DFT results

## CH3C adsorbed on Al/Ni-terminated NiAl(110)
RPBE//rev-vdW-DF2 results
remark: the same calculation in rev-vdW-DF2 missed its lab check
E_f (vs. CH4(g), H2(g)): 2.74 eV

## a-InGaZnO (In:Ga:Zn = 2:1:1) with one O atom replaced by N, in place of an O atom that had three In neighbors at 2.02, 2.06 and 2.12 Å, Fermi level at the bottom of the conduction band, with 1/2 N2 and 1/2 O2 as references
DD-PBE0 results
remark: a learned potential made the glass; not checked against measurements, and a related check on crystals missed; a single hole may be bound too weakly; one site in one model
formation energy in charge state 0: 4.83 eV

## CH3C(C)C on Ru(0001)
optB88-vdW//rev-vdW-DF2 results
remark: the same calculation in rev-vdW-DF2 missed its lab check
E_f (vs. CH4(g), H2(g)): 3.73 eV

## F on O's site in amorphous InGaZnO4, at an O site originally bonded to Ga at 1.82 Å, Zn at 2.01 Å, In at 2.11 Å, Fermi level at the conduction band minimum, against ½F2 and ½O2
DD-PBE0 results
remark: a learned potential made the glass; not checked against measurements; one site in one model; the ion has left its site, so it's more like an interstitial near a neutral vacancy
formation energy in charge state -1: -0.31 eV

## interstitial H near the interface of Al2O3 on As-terminated In0.5Ga0.5As(001), 0.3 Å into the amorphous Al2O3 from interface 2, the lower As-terminated (001) face of In0.5Ga0.5As against Al2O3, bonded to 1 O at charge +1, bonded to 2 Al at charge -1, Fermi level at the VBM of In0.5Ga0.5As, against H2 molecules
HSE06 hybrid DFT results
remark: one site in one model; includes a wider rearrangement of the stack; the H stays a proton, with its electrons on the stack's own atoms; not checked against measurements
defect formation energy in charge state 0: 0.89 eV

## the Rh vacancy on fcc Rh(331), ideal cut
DFT (PBEsol) results
remark: not checked against measurements
formation energy referenced to the bulk: 0.62 eV

## a-InGaZnO (In:Ga:Zn = 1:1:2) with one O atom replaced by N, site: O, original coordination: 2 Ga (1.86, 1.88 Å) + 1 Zn (1.99 Å), Fermi level: CBM, reference states: ½N2 and ½O2
HSE06 hybrid DFT results
remark: a learned potential made the glass; not checked against measurements, and a related check on crystals missed; a single hole may be bound too weakly; one site in one model
formation energy in charge state 0: 4.49 eV

## Ni(tmeda)Cl adsorbed on Ni-terminated δ-Ni2Si(100) (axes b < a < c), tmeda: tetramethylethylenediamine
optB88-vdW//rev-vdW-DF2 results
remark: the same calculation in rev-vdW-DF2 missed its lab check; some starts fell apart, so it may be short-lived
ΔE_form, energy zero set by solid Ni and CH4, NH3, HCl and H2 gases: 2.31 eV

## an O vacancy near the interface of monoclinic HfO2(001) on amorphous SiO2, 3.4 Å into the monoclinic HfO2 from interface 1, at a site bonded to 3 Hf, Fermi level at the VBM of monoclinic HfO2, against O2 molecules
HSE06 hybrid DFT results
remark: one site in one model; the defect moves or rebonds away from this site; not checked against measurements
defect formation energy in charge state +2: -2.37 eV

## MoO(C2H4)Cl2 adsorbed on Mo(110)
optB88-vdW//rev-vdW-DF2 results
remark: the same calculation in rev-vdW-DF2 missed its lab check
ΔE_form, energy zero set by solid Mo and CH4, HCl, H2O and H2 gases: -3.45 eV

## SiHCH3(ads) on NiSi2(111) with Si termination
rev-vdW-DF2 results
remark: this method missed its lab check
formation energy taking CH4(g), SiH4(g) and H2(g) as reference states: -0.14 eV

## CH2C(O)CO on Cu(111)
RPBE//rev-vdW-DF2 results
remark: the same calculation in rev-vdW-DF2 missed its lab check
formation energy taking CH4(g), H2O(g) and H2(g) as reference states: 6.71 eV

## a-InGaZnO (In:Ga:Zn = 2:3:1) with one O atom replaced by F, site: O, original coordination: 2 Ga (1.84, 1.85 Å) + 1 In (2.16 Å), Fermi level: CBM, reference states: ½F2 and ½O2
HSE06 hybrid DFT results
remark: a learned potential made the glass; not checked against measurements; one site in one model; the ion has left its site, so it's more like an interstitial near a neutral vacancy
formation energy in charge state -1: 1.05 eV

## SiBr2CH3 on the silicon-terminated (021) surface of C49-phase TiSi2 (lattice parameters a < c < b)
rev-vdW-DF2 results
remark: this method missed its lab check
formation energy with CH4(g), SiH4(g), HBr(g) and H2(g) as reference species: -2.35 eV

## a-InGaZnO (In:Ga:Zn = 1:2:1) with one O atom replaced by F, oxygen position formerly bound to gallium at 1.95 and 1.98 Å, zinc at 2.03 Å and indium at 2.16 Å, Fermi level at the bottom of the conduction band, relative to half a molecule each of F2 and O2
HSE06 hybrid DFT results
remark: a learned potential made the glass; not checked against measurements; one site in one model; the ion has left its site, so it's more like an interstitial near a neutral vacancy
formation energy in charge state -1: 0.67 eV

## MoBr(ads) on Mo5Si3(110) with Si termination
optB88-vdW//rev-vdW-DF2 results
remark: the same calculation in rev-vdW-DF2 missed its lab check
E_form (ref. Mo(s), HBr(g), H2(g)): -0.74 eV

## oxygen vacancy in amorphous In–Ga–Zn–O (In:Ga:Zn = 2:1:3), 4 sites averaged, 2 In and 1 Zn around the O site, EF at the conduction band minimum, chemical potential referenced to ½O2
HSE06 hybrid DFT results
remark: a learned potential made the glass; not checked against measurements; some of its traps are shallow in r2SCAN, and may ionise in a larger cell
formation energy in charge state 0: 3.23 eV

## F_O defect in a-Ga-Zn-O (Ga/Zn = 2/1), O site, pre-defect bonds 1.85/1.92 Å to Ga and 2.20/2.24 Å to Zn, EF = EC, vs. ½F2 and ½O2
r2SCAN meta-GGA results
remark: a learned potential made the glass; not checked against measurements; one site in one model; may include the glass's own relaxation; includes a lasting rearrangement of the glass
formation energy in charge state -1: 1.38 eV

## CH3C(CH)N adsorbed on W(110)
rev-vdW-DF2 results
remark: this method missed its lab check
formation energy taking CH4(g), NH3(g) and H2(g) as reference states: 0.75 eV

## oxygen interstitial defect in amorphous In-Ga-Zn oxide of metal composition In:Ga:Zn = 3:1:1, at a site where it rests at charge 0 as a peroxide ion, with O bonded to In at 2.19 Å, In at 2.24 Å, and O bonded to Zn at 2.05 Å, In at 2.21 Å, In at 2.22 Å, Fermi level at the conduction band minimum, against ½O2
DD-PBE0 results
remark: a learned potential made the glass; not checked against measurements, and a related check on crystals missed; a single hole may be bound too weakly; one site in one model
formation energy in charge state -1: 0.33 eV

## Mo((CH3)3CNH2)(NH2) adsorbed on Mo/N-terminated β-Mo2N(001)
r2SCAN+rVV10//rev-vdW-DF2 results
remark: the same calculation in rev-vdW-DF2 missed its lab check
formation energy (reference phases: Mo(s), CH4(g), NH3(g), H2(g)): 1.75 eV

## SiF2N(CH3)2(ads) on CoSi(100) with Co/Si termination
optB88-vdW//rev-vdW-DF2 results
remark: the same calculation in rev-vdW-DF2 missed its lab check
formation energy, gas references CH4, NH3, SiH4, HF and H2: -3.23 eV

## N on O's site in amorphous In-Ga-Zn oxide (In:Ga:Zn = 1:3:2), at an O site originally bonded to Ga at 1.82 Å, Ga at 1.88 Å, Zn at 1.94 Å, Fermi level at the conduction band minimum, against ½N2 and ½O2
HISS results
remark: a learned potential made the glass; not checked against measurements, and a related check on crystals missed; one site in one model
formation energy in charge state +1: 6.72 eV
formation energy in charge state -1: 3.50 eV

## CH3N(C)CHCH(O)N(CH)CH3 on Co(0001)
rev-vdW-DF2 results
remark: this method missed its lab check
formation energy with CH4(g), NH3(g), H2O(g) and H2(g) as reference species: 7.35 eV